DFT results

Calculations on In2YAlN4 [Pm] with GGA-PBEsol yield a density of 5.683 g/cm³, a mean distance to the nearest neighbour of 2.036 Å, a lattice constant a of 5.944 Å, a lattice constant b of 3.454 Å, a lattice constant c of 6.078 Å and a β of the conventional cell of 109.9 °.
Calculations on Cu2BC2 [I4/mmm] with GGA-PBE yield a density of 5.446 g/cm³, a mean distance to the nearest neighbour of 1.707 Å, a lattice constant a of 2.872 Å, a lattice constant c of 11.97 Å and a mean distance from the Cu site to its 5 nearest neighbours of 2.189 Å.